When the reaction O-[C4H12NSi]* + Hf(MeCp)2Me(OMe) → O-Hf(MeCp)2(OMe)* + [C4H12NSi]Me (Hf(MeCp)2Me(OMe) = methoxo(methyl)bis(methylcyclopentadienyl)hafnium) at a full inhibitor layer of bis(dimethylamino)dimethylsilane (bound by SiMe2(NMe2)2 + H* → SiC4H12N* + C2H7N; 2.1 per nm²) on a-SiO$_{2}$ with an OH site density of 4.1 sites/nm² (1.45 nm² cell, gas at 10 Pa) is calculated with transition-state theory on r²SCAN+rVV10 (remark: not checked against measurements; a higher saddle may lie on the way; an unconfirmed saddle; one patch of a glass that a learned potential made; the slab has a lower form; with estimated vibrations), the log10(r$_{net}$ / s⁻¹) per site at 150 °C, competing reactions neglected is -26.0, the log10(r$_{net}$ / s⁻¹) per site at 250 °C, competing reactions neglected is -21.5 and the log10(r$_{net}$ / s⁻¹) per site at 350 °C, competing reactions neglected is -18.4.